r²SCAN run on FeTeSe [P212121, no. 19] finished: magnetization M = 0.00 μB/atom
r2SCAN+rVV10 run on divanadium pentoxide (V2O5) [P21/m, no. 11] finished: magnetization M = 0.00 μB/atom
r²SCAN run on CaYAlGeO6 [Pc, no. 7] finished: magnetization M = 0.00 μB/atom
r²SCAN run on zinc blende SnGe finished: magnetization M = 0.00 μB/atom
r2SCAN+U run on La16Ni7VO24F16 [P1, no. 1] (remark: the magnetic order is undecided) finished: magnetization M = 0.02 μB/atom
r2SCAN+U run on ZnFe2(SeO4)4 [P-1] (remark: the magnetic order is undecided) finished: magnetization M = 0.14 μB/atom
r2SCAN+U run on CuVO3 [C2/m, no. 12] finished: magnetization M = 0.00 μB/atom
r²SCAN run on La8Mg3AgSi8 [P4/m, no. 83] finished: magnetization M = 0.00 μB/atom
r²SCAN run on Cd2Sn5Te8 [R-3m, no. 166] finished: magnetization M = 0.00 μB/atom
r²SCAN run on Ru8Al4Ge3Si3 [P4mm, no. 99] finished: magnetization M = 0.00 μB/atom
r²SCAN run on Sr2TaO4Cl [Pbcm] finished: magnetization M = 0.00 μB/atom
r²SCAN run on Ba2Mg4Pt2Cu7 [R-3m] finished: magnetization M = 0.00 μB/atom
r2SCAN+rVV10 run on Co24TaSe50 [C2/m] finished: magnetization M = 0.00 μB/atom
optB86b-vdW run on BiO(NO3) [Pcca] finished: magnetization M = 0.00 μB/atom
r2SCAN+U run on CuCoO2 [P42/mmc, no. 131] finished: magnetization M = 0.00 μB/atom
r²SCAN run on Cs2HfO2(O2) [Cmcm] finished: magnetization M = 0.00 μB/atom
r2SCAN+rVV10 run on CaPbS2 [Cmmm, no. 65] finished: magnetization M = 0.00 μB/atom
r²SCAN run on TiRu4Si5 [P4/mmm] finished: magnetization M = 0.00 μB/atom
HSE06 run on Ba3Sr9Bi4Br12 [Pmmm, no. 47] finished: magnetization M = 0.00 μB/atom
r²SCAN run on ZrGeO3 [R-3, no. 148] finished: magnetization M = 0.00 μB/atom
r2SCAN+rVV10 run on NaTeO3 [P21/c, no. 14] finished: magnetization M = 0.00 μB/atom
r²SCAN run on MgAl2GeN4 [I-42m] finished: magnetization M = 0.00 μB/atom
r²SCAN run on VNi [I41/amd, no. 141] finished: magnetization M = 0.78 μB/atom
r2SCAN+rVV10 run on calcium ferrite-type MgAl2O4 [Pnma] finished: magnetization M = 0.00 μB/atom